First-principles data

With DFT-PBE, we obtain for In₂PAs (space group #156) a lowest optical phonon at the zone centre (negative if imaginary) of 44.63 cm⁻¹.

With PET-MAD-S 1.6 (machine-learned potential), we obtain for HfTa₂NbC₄ (space group #8) a lowest optical phonon at the zone centre (negative if imaginary) of 88.59 cm⁻¹.

Calculations on 1T-PtSe2 (space group P-3m1) (+2% biaxial strain in the (0001) plane, other dimensions held) with PBE+D3(BJ) yield a lowest optical phonon at the zone centre (negative if imaginary) of 153.5 cm⁻¹.

With DFT-PBEsol, we obtain for germanium-III a lowest optical phonon at the zone centre (negative if imaginary) of 48.43 cm⁻¹.

Calculations on Mg₃ZnSeTe₃ (space group #160) with PET-MAD-S 1.6 (machine-learned potential) yield a lowest optical phonon at the zone centre (negative if imaginary) of 26.46 cm⁻¹.

With DFT-PBEsol, we obtain for Ta3SiC4 (space group P-43m) a lowest optical phonon at the zone centre (negative if imaginary) of 119.6 cm⁻¹.

With DFT-PBEsol, we obtain for TaNbRu₆ (space group #123) a lowest optical phonon at the zone centre (negative if imaginary) of 112.6 cm⁻¹.

With PET-OMat-S (machine-learned potential), we obtain for a sheet of tin(II) sulfide (SnS) (+0.8% uniaxial strain along the shortest lattice vector) a lowest optical phonon at the zone centre (negative if imaginary) of 51.14 cm⁻¹.

Calculations on Cu4Br3Cl (space group Pm-3m) with GFN1-xTB (tight binding) yield a lowest optical phonon at the zone centre (negative if imaginary) of 49.81 cm⁻¹.

Calculations on Pb4C3Ge (space group P-43m) with PBE+D3(BJ) yield a lowest optical phonon at the zone centre (negative if imaginary) of 55.65 cm⁻¹.

Calculations on wurtzite ZnO (space group P63mc) (+3% biaxial strain in the (0001) plane) with DFT-PBEsol yield a lowest optical phonon at the zone centre (negative if imaginary) of 95.50 cm⁻¹.

With EAM (force field), we obtain for AgCoAl (space group #160) (remark: doubtful: it relaxed to a cell whose proportions differ from the given one's by over 8%) a lowest optical phonon at the zone centre (negative if imaginary) of 87.51 cm⁻¹.

With DFT-PBE, we obtain for HfSiC₂ (space group #115) a lowest optical phonon at the zone centre (negative if imaginary) of 215.0 cm⁻¹.

Calculations on Cu3Au-type TiPt₃ (+1.2% (001) biaxial strain) with MEAM (force field) yield a lowest optical phonon at the zone centre (negative if imaginary) of 119.1 cm⁻¹.

Calculations on wurtzite gallium(III) arsenide with PW91 yield a lowest optical phonon at the zone centre (negative if imaginary) of 56.39 cm⁻¹.

With DFT-PBEsol, we obtain for CdSnPAs (space group #160) (remark: doubtful: differences from other cells or methods may come from unequal k-meshes, smearings or other settings) a lowest optical phonon at the zone centre (negative if imaginary) of 43.78 cm⁻¹.

Calculations on AgBiO2 (space group P4mm) with SevenNet-l3i5+D3(BJ) (machine-learned potential) yield a lowest optical phonon at the zone centre (negative if imaginary) of 89.66 cm⁻¹.

Calculations on Ca2GaTaN4 (space group P4mm) with MACE-MPA-0+D3(BJ) (machine-learned potential) yield a lowest optical phonon at the zone centre (negative if imaginary) of 83.99 cm⁻¹.

With SevenNet-l3i5 (machine-learned potential), we obtain for TiAlN2 (space group P-4m2) a lowest optical phonon at the zone centre (negative if imaginary) of 249.0 cm⁻¹.

Calculations on Pb₃S₂Se (space group #164) (uniaxial strain ∥ [0001]: -0.75%) with DFT-PBE yield a lowest optical phonon at the zone centre (negative if imaginary) of 31.01 cm⁻¹.

With WC, we obtain for LiCuAl₂ (space group #225) (cell parameters taken from LiPdAl₂) a lowest optical phonon at the zone centre (negative if imaginary) of 168.9 cm⁻¹.

Calculations on LuTiSO₆ (space group #149) with MACE-MPA-0 (machine-learned potential) yield a lowest optical phonon at the zone centre (negative if imaginary) of 126.8 cm⁻¹.

With DFT-PBE, we obtain for ZrGa2-type TiAl₂ (ε_biax = -3.6% in the (001) plane, all other strains zero) a lowest optical phonon at the zone centre (negative if imaginary) of 246.1 cm⁻¹.

Calculations on PdPtNi₂ (space group #166) with PET-OMat-S (machine-learned potential) yield a lowest optical phonon at the zone centre (negative if imaginary) of 62.39 cm⁻¹.

Calculations on SnGe₂Si₃N₈ (space group #5) with SevenNet-l3i5 (machine-learned potential) yield a lowest optical phonon at the zone centre (negative if imaginary) of 119.3 cm⁻¹.

Calculations on TiW₂NbSi₄ (space group #25) with PET-MAD-S 1.6 (machine-learned potential) (remark: doubtful: it relaxed to a cell whose proportions differ from the given one's by over 8%) yield a lowest optical phonon at the zone centre (negative if imaginary) of 112.2 cm⁻¹.

With DFT-PBE, we obtain for NbAlN₂ (space group #164) (+2.4% (0001) biaxial strain) a lowest optical phonon at the zone centre (negative if imaginary) of 181.0 cm⁻¹.

With MACE-MPA-0+D3(BJ) (machine-learned potential), we obtain for AlBN₂ (space group #187) (at p = 1 GPa) a lowest optical phonon at the zone centre (negative if imaginary) of -290.2 cm⁻¹.

With PET-OMat-S (machine-learned potential), we obtain for HfZr₆RuN₈ (space group #10) a lowest optical phonon at the zone centre (negative if imaginary) of 64.32 cm⁻¹.

With DFT-PBE, we obtain for molybdenum phosphide (MoP) (space group #187) (-0.8% (0001) biaxial strain) a lowest optical phonon at the zone centre (negative if imaginary) of 400.2 cm⁻¹.

With PET-OMat-S (machine-learned potential), we obtain for Mn2NiS2Se (space group P3m1) a lowest optical phonon at the zone centre (negative if imaginary) of 74.30 cm⁻¹.

With MACE-MPA-0 (machine-learned potential), we obtain for Fe₃BiO₈ (space group #166) (remark: doubtful: it relaxed to a cell whose proportions differ from the given one's by over 8%) a lowest optical phonon at the zone centre (negative if imaginary) of -111.3 cm⁻¹.